Calculated properties

DFT (r2SCAN) run on LuMoO4 (space group #2) finished: high-frequency dielectric constant ε_∞ (r2SCAN) = 5.47
DFT (r2SCAN) run on CdMgSe2 (space group #33) finished: high-frequency dielectric constant ε_∞ (r2SCAN) = 5.10